Computed values

The reaction MoF6 → MoF5* + F* at a full inhibitor layer of butylphosphonic acid (bound by BuPO3H2 + OH* → PC4H10O3* + H2O; 5.4 per nm²) on amorphous Al2O3 with 7.2 OH per nm² (1.11 nm² cell) was studied in HSE06-D3(BJ)//r2SCAN+rVV10 (remark: not checked against measurements; from a constrained structure, not a true saddle; one patch of a glass that a learned potential made; the reference layer relaxed to a lower form; the slab has a lower form), where its transition-state energy difference between the inhibited and uninhibited surfaces (inhibited − uninhibited, each at its best site) equals 6.50 eV.